Simulation summary

the (1 1 0) CsKF₂ surface (P4/mmm, #123) (5.7 Å film) was studied in WC, where its computed smallest direct gap equals 4.680 eV.